{"compound": "Cu3AsS4", "space_group": "P-43m", "method": "r2SCAN", "electronic DOS in a window of about ±0.4 eV centered on the Fermi energy [states/eV per atom]": 0.347}
{"compound": "CdSnS2 (11-20) surface", "space_group": "P63mc, hexagonal", "system": "film thickness 10.2 Å", "method": "mBEEF", "electron affinity (EA) [eV]": 3.83}